Calculated properties

## unbroken, regular In-O bond in the vicinity of the a-SiO2-on-a-InGaZnO4 interface (model no. 2), 0.4 Å into the amorphous SiO2 from interface 1, total charge 0, reaction: In-O + H2O → In-OH + H-O
RPBE results
remark: one path at one site in one model; the bonds that change differ from those named; an end point may not be fully relaxed; the path dips below its end; the start differs between HSE06 and r2SCAN; not checked against measurements
energy difference between final and initial states, E_f − E_i: 1.22 eV

## clean W(110) surface, MoO2Cl2 adsorbed on a full inhibitor layer of aniline (bound by aniline → C6H6N* + ½ H2; 2.0 per nm²), lateral cell area 1.48 nm², under 10 Pa of gas
transition-state theory on optB88-vdW//r²SCAN+rVV10 results
remark: not checked against measurements; with estimated vibrations
log₁₀ of the equilibrium fractional surface coverage of the undissociated molecule at 400 °C, reactions excluded: 0.0

## wurtzite AlN with Sc on 12.5% of the cation sites, stress-free, one quasi-random Al42Sc6N48 cell, lowest unconstrained path found for polarization reversal in 48 formula units
r²SCAN+rVV10 results
V/N_cation at the transition state: 22.00 Å3
c/a ratio at the transition state: 1.596
computed energy band gap (at the transition state): 4.1 eV

## transition state of the gas-phase reaction Hf(N(CH3)2)3Cp + Si(NH2)4 → Hf(NHSi(NH2)3)(N(CH3)2)2Cp + HN(CH3)2, singlet path; second reactant: a molecular model of an amino group; surface modeled: silicon nitride
ωB97X-D3(BJ) results
remark: another of the model's groups binds in the highest saddle, which may lie too low
magnitude of the imaginary vibrational frequency: 1084 cm⁻¹
hafnium–nitrogen interatomic distance for the additional bond joining the reactants: 2.42 Å
Mayer bond order of the additional Hf–N bond between the two reactants: 0.50
hafnium–silicon interatomic distance for the additional bond joining the reactants: 3.11 Å
Mayer bond order of the additional Hf–Si bond between the two reactants: 0.15
hafnium–hydrogen interatomic distance for the additional bond joining the reactants: 2.33 Å